First-principles data

Formula & Space group & Case & Functional & Computed band gap [eV] \\
\hline
L12 TiPt3 & Pm-3m & (311) surface, 3.5 Å film & DFT-HSE06 & 0.00 \\
orthorhombic ordered Cd0.2Zn0.8Se0.6Te0.4 & Imm2 & - & DFT-HSE06 & 1.83 \\